DFT results

Within r²SCAN+rVV10, a surface Si atom (bonded to 3 C, and to C and Zn of the adsorbate; 0.1 Å below the adsorbate-free surface's top heavy atom) beside reacted ZnEt2 (split into C2H5Zn (on C and Si) and C2H5 (on Si)) on clean 4H-SiC (11-20) (adsorbate coverage of 0.93 per nm²) (remark: other products may be lower) is found to have a shortest bond length Si-C of 1.79 Å, a longest bond length Si-C of 1.93 Å, a bond length Si-C (to the adsorbate) of 2.20 Å and a bond length Si-Zn (to the adsorbate) of 2.55 Å.